Computed values

- C7Nb3Ta2V2 [R3m, rhombohedral], -1% uniaxial strain along [0001]: PBEsol theoretical energy gap 0.00 eV